{"formula": "nitrided SiO₂/4H-SiC (polar faces)", "case": "mean line of the regular C atoms inside the 4H-SiC in a stack", "xc": "PBEsol on HSE06 geometries", "remark": "one small model of the interface", "SD of the initial-state C 1s CLS over atomic sites [eV]": 0.09}